Simulation summary

HSE06 hybrid DFT predicts that orthorhombic ZrHfN2 in Pmmn has an electronic density of states near the Fermi level (within about 0.4 eV) of 0.201 states/eV per atom.

GAM gives a neutral Te vacancy (site 1 of 2) in Y8ZnTe4Se3 in R-3m (32-atom cell) an electronic density of states near the Fermi level (within about 0.4 eV) of 0.535 states/eV per atom.